First-principles data

According to r2SCAN+rVV10, Hf(NEt2)4 adsorbed on Si0.5Ge0.5(100)-(2×1), with one H on each dimer atom (intact molecule, surface coverage 0.41 nm^-2) (remark: not checked against measurements; one random arrangement of the alloy) has an adsorption energy (negative if bound) of -0.79 eV.